First-principles data

PBE run on Cu1 O4 Zn3 [Pm] finished: mean distance between the copper site and the 4 closest atoms = 2.001 angstrom
PBE run on Mg3Cu5O8 [Pm] finished: mean distance between the copper site and the 4 closest atoms = 1.973 angstrom
rVV10 run on Cu3 Ge1 O4 [Cm] finished: mean distance between the copper site and the 4 closest atoms = 2.057 angstrom
PBE run on Cu1 Mg1 O4 Zn2 [Cm] finished: mean distance between the copper site and the 4 closest atoms = 2.003 angstrom
PBE run on MgCdCu4O6 [Cm] finished: mean distance between the copper site and the 4 closest atoms = 1.972 angstrom
PBE+D3(BJ) run on Cu1 H2 O2 P1 [C2/m] finished: mean distance between the copper site and the 4 closest atoms = 2.111 angstrom
PBEsol run on Cd1 Cu1 O4 Zn2 [Pm] finished: mean distance between the copper site and the 4 closest atoms = 1.973 angstrom
r2SCAN run on ordered CuCd0.5Zn0.5O2 [Pm] finished: mean distance between the copper site and the 4 closest atoms = 1.979 angstrom
PBEsol run on Cu1 O3 Zn2 [Cm] finished: mean distance between the copper site and the 4 closest atoms = 1.957 angstrom
PBEsol run on CdCu3O4 [Cm] finished: mean distance between the copper site and the 4 closest atoms = 1.943 angstrom
r2SCAN run on B1 Cu1 O2 [P2_1/c] finished: mean distance between the copper site and the 4 closest atoms = 2.110 angstrom
PBEsol run on ordered CuGa0.5Al0.5O2 [Pc] finished: mean distance between the copper site and the 4 closest atoms = 2.144 angstrom
PBEsol run on HgCu4S3Se2 [Cm] finished: mean distance between the copper site and the 4 closest atoms = 2.275 angstrom
PBE run on Cu1 Mg1 O2 [Cm] finished: mean distance between the copper site and the 4 closest atoms = 1.989 angstrom
PBE run on ordered Mg1.5Cd0.5CuTe3 [Pm] finished: mean distance between the copper site and the 4 closest atoms = 2.640 angstrom